Formula  Case  Functional  Remark  Change in the same atom's Si 2p binding energy on introducing the defect [eV]
SiO2/Si(001) stack (structure 2)  Si atom (bonded to 4 Si at 2.32 to 2.39 Å; 2.5 Å from the defect's centre; 1.4 Å into the Si from the interface) at an O vacancy with added H (charge 0; spin moment 1 μB; 1.1 Å into the Si from the interface) in a stack  r²SCAN ΔSCF on HSE06 geometries  atoms' shifts narrowly missed their lab check; one small model of the interface; the mean of any spin-split line; the passivant doesn't stay bonded at the defect; the frozen core made Si's shifts 12% too large in test molecules  -0.85